Computed values

According to rVV10, Ca2VI6 (space group P-31m) has a compression modulus of 17 GPa.